{"formula": "V_O defect in the interface region of SiO₂ on Si(110)", "case": "5.0 Å into the amorphous SiO2 from interface 1, total charge 0, reaction: Si-Si + H2 → Si-H + H-Si", "xc": "r2SCAN + harmonic transition-state theory", "remark": "one path at one site in one model; only H's modes are counted; no tunnelling; not checked against measurements", "forward H/D kinetic isotope effect at 125 °C": 1.8, "forward H/D kinetic isotope effect at 400 °C": 1.9, "H/D KIE for the reverse step at 125 °C": 2.8, "H/D KIE for the reverse step at 400 °C": 1.9}